With DFT (r2SCAN), we obtain for Cr₂Nb₁₆O₁₄TiV (#123) (remark: the magnetic order is undecided) a largest atomic magnetic moment of 2.83 μ_B, a saturation magnetization of 0.00 T, an absolute value of the spin polarization at EF of 0.00 % and an E(lowest non-FM order) − E(FM) of -4 meV per magnetic atom.